{"formula": "Ti8C5", "sg": "#166", "xc": "linear response in r2SCAN", "λep": 0.18}
{"formula": "SrBi2", "sg": "#11", "xc": "r2SCAN+rVV10", "E_f [eV per atom]": -0.73}
{"formula": "SrSc2O2", "sg": "I4/mmm", "case": "(103) surface", "xc": "PBEsol", "workfunction [eV]": 2.94}
{"formula": "Ca3Al2O6 (C3A)", "sg": "#148", "xc": "r2SCAN+rVV10", "computed Kane energy at the minimum direct band gap [eV]": 0.01}
{"formula": "ZrFe6Ge6", "sg": "#191", "case": "gap: HSE06, wavelength: 365, period: 100, width: 30, height: 150", "xc": "an index that was given by hand", "remark": "with an index that was given by hand", "extinction ratio of the wire grid at 365 nm [dB]": 34.6, "TM transmittance of the wire-grid polarizer at 365 nm [%]": 67, "film refractive index at 365 nm": 2.65, "extinction coefficient κ of the film at a wavelength of 365 nm": 3.28}
{"formula": "Al2GeO5", "sg": "#58", "xc": "HSE06", "computed minimum direct energy gap [eV]": 5.70}
{"formula": "Bi2Al4O9", "sg": "#55", "xc": "r2SCAN", "elastic shear modulus [GPa]": 79, "Young's modulus E [GPa]": 194}
{"formula": "(130)-oriented CsDyZnTe3 surface", "sg": "#63", "xc": "r2SCAN+rVV10", "specific surface energy [J m⁻²]": 0.36}
{"formula": "(215)-oriented Ti4NbCo5 surface", "sg": "#123", "xc": "r2SCAN", "workfunction [eV]": 3.73}
{"formula": "Ti4GaC3", "sg": "#194", "xc": "r2SCAN", "transport spin polarization (negative if minority spins dominate) [%]": 0.00, "smallest principal plasma frequency [eV]": 1.64, "maximum directional plasma frequency ωp,max [eV]": 3.66, "ρλ [10⁻¹⁶ Ω m²]": 23.3, "resistivity × electron MFP, best axis [10⁻¹⁶ Ω m²]": 17.2, "resistivity times electron mean free path along the axis where the product is largest [10⁻¹⁶ Ω m²]": 76.9}
{"formula": "Sr2BeO3", "sg": "#64", "xc": "HSE06", "computed bandgap [eV]": 5.50}
{"formula": "U2Co2Al", "sg": "P4/mbm", "xc": "r2SCAN", "largest site-resolved magnetic moment [μB]": 1.59, "μ0M [T]": 0.42, "absolute value of the spin polarization at EF [%]": 11}
{"formula": "(110)-oriented Ni4TiGeO8 surface", "sg": "#216", "xc": "r2SCAN+U", "specific surface energy [J m⁻²]": 1.74}
{"formula": "(100)-oriented La2IrCu surface", "sg": "#11", "xc": "r2SCAN", "specific surface energy [J m⁻²]": 0.68}
{"formula": "HgCd4Te5", "sg": "R3m", "xc": "HSE06+D3", "volume [Å³ per atom]": 33.5}
{"formula": "Al4GeO8", "sg": "#12", "xc": "r2SCAN", "lattice contribution to the thermal conductivity at 300 K, maximized over direction (Boltzmann equation, r2SCAN functional) [W/(m·K)]": 41.37}
{"formula": "ordered NaSb0.5As2P0.5", "sg": "#82", "xc": "r2SCAN+rVV10", "ρ [g/cm3]": 3.96, "cohesion energy [eV per atom]": 2.74}
{"formula": "InNbO4 (indium orthoniobate)", "sg": "#13", "xc": "r2SCAN", "lattice contribution to the thermal conductivity at 300 K, maximized over direction (Boltzmann equation, r2SCAN functional) [W/(m·K)]": 12.34}
{"formula": "Ca2VO3", "sg": "Immm", "xc": "r2SCAN", "ρ [g/cm3]": 3.87, "energy relative to competing phases [meV per atom]": 72, "cohesion energy [eV per atom]": 5.73}
{"formula": "BaPtSn2", "sg": "Cmcm", "xc": "r2SCAN", "volume [Å³ per atom]": 27.6}
{"formula": "LiMn2(PO4)(P2O7)", "sg": "#5", "xc": "r2SCAN", "E_f [eV per atom]": -2.31}
{"formula": "(112)-oriented LiSrTl4 surface", "sg": "#63", "xc": "r2SCAN", "workfunction [eV]": 3.43}
{"formula": "LiNb2O5", "sg": "#14", "xc": "r2SCANh", "volume [Å³ per atom]": 11.6}
{"formula": "MnIr2", "sg": "#8", "xc": "r2SCAN, with independent particles", "extinction coefficient κ of the film at a wavelength of 193 nm": 2.22, "film refractive index at 193 nm": 1.19, "thickness for OD 3 at 193 nm [nm]": 50}